Calculated properties

- HfPd (space group Pm-3m): r2SCAN ρ 13.06 g/cc, signed distance to the hull of all other phases (positive above) 87 meV per atom, cohesive energy 5.83 eV atom⁻¹, total DOS at the Fermi energy 0.83 per eV per atom